{"compound": "tantalum niobium indium nitride (Ta12Nb3In3N7)", "space_group": "No. 162", "method": "r2SCAN", "theoretical Eg [eV]": 0.0}
{"compound": "BaLuCdPSe2", "space_group": "Cmcm", "system": "elements: metals", "method": "r2SCAN+rVV10", "lowest antisite pair formation energy [eV]": 1.51}
{"compound": "magnesium aluminum tin nitride (MgAl3SnN5)", "space_group": "No. 20", "system": "(051) surface plane", "method": "r2SCAN", "γ_surf [J/m2]": 2.2}
{"compound": "intermetallic Sc5Ir3(0001) slab", "space_group": "No. 193", "method": "r2SCAN", "remark": "on (0001), C next to Sc, H to Ir and Sc", "ΔE‡_diss from CH4(g) (r²SCAN) [eV]": 0.50, "Ea(CH4* dissociation, r2SCAN) [eV]": 0.75, "r2SCAN TS energy for CH4 dissociation relative to the gas-phase molecule and clean surface [eV]": 0.50}